{"compound": "Fe4Ir2GaSn", "space_group": "No. 115", "method": "DFT-r2SCAN", "c13 [GPa]": 181.2, "c33 [GPa]": 207.2, "c44 [GPa]": 111.3, "largest local spin magnetic moment μ_spin [μ_B]": 3.094, "Poisson's ratio (Voigt–Reuss–Hill average)": 0.380, "aggregate compressional wave velocity V_P [km s⁻¹]": 4.576}
{"compound": "Ba2TlO3F", "space_group": "No. 129", "method": "DFT-HSE06", "crystallographic density D_x [g/cc]": 7.064, "mean NN distance [Å]": 2.351, "lattice parameter a [Å]": 4.276, "length of lattice vector c [Å]": 14.04, "⟨d⟩ from the Tl site to its 5 NNs [Å]": 2.179}
{"compound": "Sr2Pd2Ag", "space_group": "No. 15", "method": "SG4", "electronic density of states near the Fermi level (within about 0.2 eV) [states/eV per atom]": 0.331, "relative energy E_rel (reference: Immm structure) [meV per atom]": 11.40}
{"compound": "MgScIr4", "space_group": "No. 216", "system": "-1% uniaxial strain parallel to [111]", "method": "DFT-HSE06", "calculated VBM–CBM gap [eV]": 0.00}
{"compound": "MnCo2Ge", "space_group": "No. 225", "method": "DFT-r2SCAN", "electronic density of states near the Fermi level (within about 0.2 eV) [states/eV per atom]": 0.322, "average Fermi velocity [10⁵ m/s]": 5.361, "spin polarization near E_F [%]": 77.46, "largest local spin magnetic moment μ_spin [μ_B]": 3.254, "expt.": "ordered moment 3.61 μB (for Mn, spin moment, neutron scattering)"}
{"compound": "Ti6C5S", "space_group": "No. 12", "method": "SevenNet-0 (machine-learned potential)", "remark": "without LO-TO splitting", "highest Γ-point phonon frequency [cm-1]": 658}
{"compound": "C10H6Se2", "space_group": "No. 2", "system": "+2% equibiaxial strain in (001), other strain components zero", "method": "DFT-r2SCAN", "calculated minimum vertical band gap [eV]": 2.666}
{"compound": "Pu4BiSb3", "space_group": "No. 221", "method": "DFT-PBEsol", "B_0 [GPa]": 61}